Calculations on an O atom (bonded to 3 Ga; 3.43 Å from the defect) at an O vacancy (charge 0; the missing O was bonded to 3 Ga; nearest metals Ga at 1.4 Å, Ga at 1.5 Å, Ga at 2.8 Å, Ga at 3.2 Å and Ga at 3.3 Å) in amorphous Ga2O3 (a-Ga2O3) with HSE06 on r2SCAN geometries (remark: such values missed their lab check; a learned potential made the glass) yield a ¹⁷O NMR quadrupolar coupling parameter C_Q of 5.63 MHz.

Calculations on an O atom (bonded to 1 In, 1 Ga and 1 Zn; 3.93 Å from the defect) at an O vacancy holding one H (charge -1; as H on metal; the missing O was bonded to 3 In and 1 Zn; nearest metals In at 2.1 Å, In at 2.1 Å, In at 2.4 Å, Zn at 2.4 Å and Zn at 3.0 Å) in amorphous InGaZnO4 with HSE06 on r2SCAN geometries (remark: such values missed their lab check; a learned potential made the glass; it may ionize in a larger cell; metals trap two of the electrons, and in HSE06 such forms are almost never as stable as charge +1) yield a ¹⁷O NMR quadrupolar coupling parameter C_Q of 3.70 MHz.

Calculations on an O atom (bonded to 4 In; 3.98 Å from the defect) at interstitial H (charge +1; as a hydroxyl; nearest metals In at 2.6 Å, Ga at 2.6 Å, Ga at 2.7 Å, In at 2.9 Å and In at 2.9 Å) in In-Ga-O in the amorphous phase (In:Ga at. ratio 3:1) with HSE06 on r2SCAN geometries (remark: such values missed their lab check; a learned potential made the glass) yield a ¹⁷O NMR quadrupolar coupling parameter C_Q of 3.38 MHz.

With r²SCAN, we obtain for an O atom (bonded to 1 In and 2 Ga; 3.50 Å from the defect) at an O vacancy with one H 2.9 Å away (charge -1; as H on metal; the missing O was bonded to 2 In and 2 Ga; the metals nearest to the vacant site are Zn at 0.9 Å, In at 2.2 Å, In at 2.4 Å, Ga at 2.6 Å and Zn at 3.4 Å) in amorphous phase of In-Ga-Zn-O with 2:3:1 cation stoichiometry (remark: such values missed their lab check; a learned potential made the glass; metals trap two of the electrons, and in HSE06 such forms are almost never as stable as charge +1) a ¹⁷O NMR quadrupolar coupling parameter C_Q of 5.99 MHz and a quadrupolar asymmetry parameter ηQ of 0.09.

With LAK on r2SCAN geometries, we obtain for an O atom (bonded to 2 In and 2 Zn; 2.84 Å from the defect) at an O vacancy holding two H (charge +2; as one H on metal and a hydroxyl; the missing O was bonded to 3 In and 1 Zn; nearest metals In at 2.1 Å, In at 2.1 Å, Zn at 2.5 Å, In at 2.6 Å and Zn at 3.2 Å) in amorphous In-Ga-Zn oxide (In:Ga:Zn = 2:1:3) (remark: such values missed their lab check; a learned potential made the glass) a ¹⁷O NMR quadrupolar coupling parameter C_Q of 1.64 MHz.

With HSE06 on r2SCAN geometries, we obtain for an O atom (bonded to 3 In and 1 Ga; 3.32 Å from the defect) at an O vacancy with one H 2.6 Å away (charge -1; as H on metal; the missing O was bonded to 2 In and 1 Ga; the metals nearest to the vacant site are In at 1.4 Å, In at 1.9 Å, Ga at 2.2 Å, In at 3.4 Å and In at 3.4 Å) in amorphous In-Ga oxide (In:Ga = 2:1) (remark: such values missed their lab check; a learned potential made the glass; metals trap two of the electrons, and in HSE06 such forms are almost never as stable as charge +1) a ¹⁷O NMR quadrupolar coupling parameter C_Q of -3.02 MHz.

Calculations on an O atom (bonded to 4 In; 3.36 Å from the defect) at an O vacancy with one H 2.6 Å away (charge -1; as H on metal; the missing O was bonded to 3 In and 1 Zn; the metals nearest to the vacant site are Ga at 1.7 Å, In at 1.7 Å, In at 2.5 Å, In at 2.9 Å and Zn at 3.2 Å) in amorphous phase of In-Ga-Zn-O with 4:1:1 cation stoichiometry with r²SCAN (remark: such values missed their lab check; a learned potential made the glass; metals trap two of the electrons, and in HSE06 such forms are almost never as stable as charge +1) yield a ¹⁷O NMR quadrupolar coupling parameter C_Q of -2.12 MHz and a quadrupolar asymmetry parameter ηQ of 0.28.

With HSE06 on r2SCAN geometries, we obtain for an O atom (bonded to 2 Ga and 1 Zn; 3.00 Å from the defect) at interstitial H (charge +1; as a hydroxyl; nearest metals Ga at 2.4 Å, Ga at 2.4 Å, Ga at 2.7 Å, In at 3.1 Å and Ga at 3.1 Å) in amorphous phase of In-Ga-Zn-O with 1:4:1 cation stoichiometry (remark: such values missed their lab check; a learned potential made the glass) a ¹⁷O NMR quadrupolar coupling parameter C_Q of 5.85 MHz.

Calculations on an O atom (bonded to 3 Ga and 1 Zn; to 2 Ga and 1 Zn without the defect; 3.77 Å from the defect) at interstitial H (charge +1; as a hydroxyl; nearest metals Ga at 2.4 Å, Zn at 2.6 Å, In at 3.0 Å, Ga at 3.1 Å and Zn at 3.3 Å) in amorphous phase of In-Ga-Zn-O with 1:3:2 cation stoichiometry with HSE06 on r2SCAN geometries (remark: such values missed their lab check; a learned potential made the glass) yield a ¹⁷O NMR quadrupolar coupling parameter C_Q of 3.04 MHz.

With HSE06 on r2SCAN geometries, we obtain for an O atom (bonded to 1 In and 2 Ga; 2.89 Å from the defect) at interstitial H (charge -1; as H on metal; nearest metals Ga at 1.5 Å, In at 2.2 Å, Ga at 2.7 Å, Ga at 3.1 Å and Ga at 3.2 Å) in amorphous In-Ga oxide (In:Ga = 1:5) (remark: such values missed their lab check; a learned potential made the glass; usually not the lowest form at this charge) a ¹⁷O NMR quadrupolar coupling parameter C_Q of 5.43 MHz.

With HSE06 on r2SCAN geometries, we obtain for an O atom (neighbours Zn at 1.91 Å (which has 5 O), Zn at 1.96 Å (4 O), In at 2.12 Å (5 O); 2.52 Å from the defect) at interstitial H (charge -1; as H on metal; nearest metals Zn at 1.8 Å, In at 1.9 Å, Zn at 2.3 Å, Zn at 2.9 Å and In at 3.5 Å) in In-Zn-O in the amorphous phase (In:Zn at. ratio 2:1) (remark: such values missed their lab check; a learned potential made the glass; usually not the lowest form at this charge) a ¹⁷O NMR quadrupolar coupling parameter C_Q of 2.84 MHz and a quadrupolar asymmetry parameter ηQ of 0.52.

Calculations on an O atom (bonded to 2 In and 2 Ga at 1.90 to 2.49 Å) in In-Ga-O in the amorphous phase (In:Ga at. ratio 1:2) (defect-free quenched configuration #6) with r²SCAN (remark: such values missed their lab check; a learned potential made the glass) yield a ¹⁷O NMR quadrupolar coupling parameter C_Q of -3.45 MHz and a quadrupolar asymmetry parameter ηQ of 0.81.

With LAK on r2SCAN geometries, we obtain for an O atom (bonded to 3 In; 3.22 Å from the defect) at interstitial H (charge -1; as a hydroxyl; nearest metals In at 2.4 Å, Zn at 2.4 Å, In at 2.5 Å, Ga at 2.6 Å and In at 3.1 Å) in amorphous phase of In-Ga-Zn-O with 3:2:1 cation stoichiometry (remark: such values missed their lab check; a learned potential made the glass; metals trap two of the electrons, and in HSE06 such forms are almost never as stable as charge +1) a ¹⁷O NMR quadrupolar coupling parameter C_Q of 5.29 MHz.

With HSE06 on r2SCAN geometries, we obtain for an O atom (bonded to 4 Zn; 2.83 Å from the defect) at an O vacancy with one H 4.0 Å away (charge -1; as H on metal; the missing O was bonded to 4 Zn; the metals nearest to the vacant site are In at 1.9 Å, Zn at 2.0 Å, Zn at 2.0 Å, Zn at 2.0 Å and In at 3.2 Å) in amorphous In-Zn oxide (In:Zn = 1:5) (remark: such values missed their lab check; a learned potential made the glass; it may ionize in a larger cell; metals trap two of the electrons, and in HSE06 such forms are almost never as stable as charge +1) a ¹⁷O NMR quadrupolar coupling parameter C_Q of 2.46 MHz.

Calculations on an O atom (bonded to 4 In at 2.14 to 2.21 Å) in amorphous In-Ga-Zn oxide (In:Ga:Zn = 5:1:3) (defect-free, quenched sample 5) with HSE06 on r2SCAN geometries (remark: such values missed their lab check; a learned potential made the glass) yield a ¹⁷O NMR quadrupolar coupling parameter C_Q of 2.54 MHz.

Calculations on an O atom (bonded to 3 Ga; 3.81 Å from the defect) at interstitial H (charge +1; as a hydroxyl; nearest metals Ga at 2.3 Å, Ga at 2.4 Å, Ga at 2.7 Å, Ga at 2.9 Å and Ga at 3.0 Å) in amorphous Ga-Zn oxide (Ga:Zn = 5:1) with r²SCAN (remark: such values missed their lab check; a learned potential made the glass) yield a ¹⁷O NMR quadrupolar coupling parameter C_Q of 6.58 MHz and a quadrupolar asymmetry parameter ηQ of 0.20.

Calculations on an O atom (bonded to 4 Zn; 2.66 Å from the defect) at interstitial H (charge -1; as H on metal; nearest metals Zn at 1.6 Å, Zn at 1.7 Å, Zn at 2.4 Å, Zn at 2.4 Å and Zn at 3.0 Å) in Ga-Zn-O in the amorphous phase (Ga:Zn at. ratio 1:5) with HSE06 on r2SCAN geometries (remark: such values missed their lab check; a learned potential made the glass; usually not the lowest form at this charge) yield a ¹⁷O NMR quadrupolar coupling parameter C_Q of -3.12 MHz.

With r²SCAN, we obtain for an O atom (bonded to 4 Zn; 3.66 Å from the defect) at an O vacancy (charge 0; the missing O was bonded to 4 Zn; nearest metals Zn at 1.4 Å, Zn at 1.6 Å, Zn at 1.7 Å, Zn at 2.3 Å and Zn at 3.1 Å) in In-Zn-O in the amorphous phase (In:Zn at. ratio 1:2) (remark: such values missed their lab check; a learned potential made the glass) a ¹⁷O NMR quadrupolar coupling parameter C_Q of 2.85 MHz and a quadrupolar asymmetry parameter ηQ of 0.62.

With HSE06 on r2SCAN geometries, we obtain for an O atom (bonded to 1 Ga and 2 Zn; 3.17 Å from the defect) at an O vacancy (charge +2; the missing O was bonded to 4 Zn; nearest metals Zn at 1.8 Å, Zn at 2.1 Å, Zn at 2.4 Å, Zn at 2.5 Å and Ga at 3.0 Å) in Ga-Zn-O in the amorphous phase (Ga:Zn at. ratio 1:1) (remark: such values missed their lab check; a learned potential made the glass) a ¹⁷O NMR quadrupolar coupling parameter C_Q of 4.98 MHz.

Calculations on an O atom (bonded to 1 Ga and 2 Zn; 2.79 Å from the defect) at an O vacancy holding one H (charge -1; as H on metal; the missing O was bonded to 1 Ga and 2 Zn; nearest metals Zn at 1.3 Å, Zn at 2.0 Å, Ga at 2.7 Å, Ga at 3.2 Å and Ga at 3.4 Å) in amorphous Ga-Zn oxide (Ga:Zn = 1:2) with HSE06 on r2SCAN geometries (remark: such values missed their lab check; a learned potential made the glass; metals trap two of the electrons, and in HSE06 such forms are almost never as stable as charge +1) yield a ¹⁷O NMR quadrupolar coupling parameter C_Q of 4.72 MHz.

With LAK on r2SCAN geometries, we obtain for an O atom (bonded to 4 In; 3.41 Å from the defect) at an O vacancy holding two H (charge 0; as two H on metals; the missing O was bonded to 3 In; nearest metals In at 2.2 Å, In at 2.3 Å, In at 2.4 Å, In at 3.2 Å and In at 3.2 Å) in amorphous In2O3 (remark: such values missed their lab check; a learned potential made the glass) a ¹⁷O NMR quadrupolar coupling parameter C_Q of -2.85 MHz.

With LAK on r2SCAN geometries, we obtain for an O atom (bonded to 2 Ga and 1 Zn; 2.90 Å from the defect) at interstitial H (charge -1; as H on metal; nearest metals Zn at 1.7 Å, Zn at 1.7 Å, Ga at 2.5 Å, Ga at 3.1 Å and Ga at 3.3 Å) in Ga-Zn-O in the amorphous phase (Ga:Zn at. ratio 2:1) (remark: such values missed their lab check; a learned potential made the glass; usually not the lowest form at this charge; includes a lasting rearrangement of the glass) a ¹⁷O NMR quadrupolar coupling parameter C_Q of 5.22 MHz.

With r²SCAN, we obtain for an O atom (bonded to 4 In; 1.98 Å from the defect) at an O vacancy holding one H (charge -1; as H on metal; the missing O was bonded to 3 In; nearest metals In at 1.7 Å, In at 2.0 Å, In at 2.3 Å, In at 2.9 Å and Zn at 3.4 Å) in In-Zn-O in the amorphous phase (In:Zn at. ratio 5:1) (remark: such values missed their lab check; a learned potential made the glass; the structure isn't a minimum in HSE06; it may ionize in a larger cell; metals trap two of the electrons, and in HSE06 such forms are almost never as stable as charge +1) a ¹⁷O NMR quadrupolar coupling parameter C_Q of -1.89 MHz and a quadrupolar asymmetry parameter ηQ of 0.49.

With LAK on r2SCAN geometries, we obtain for an O atom (bonded to 1 Ga and 3 Zn; to 1 Ga and 2 Zn without the defect; 3.46 Å from the defect) at interstitial H (charge -1; as a hydroxyl; nearest metals Zn at 2.6 Å, Zn at 2.7 Å, Zn at 2.9 Å, Ga at 3.0 Å and In at 3.2 Å) in amorphous phase of In-Ga-Zn-O with 1:3:6 cation stoichiometry (remark: such values missed their lab check; a learned potential made the glass; it may ionize in a larger cell; metals trap two of the electrons, and in HSE06 such forms are almost never as stable as charge +1) a ¹⁷O NMR quadrupolar coupling parameter C_Q of 3.50 MHz.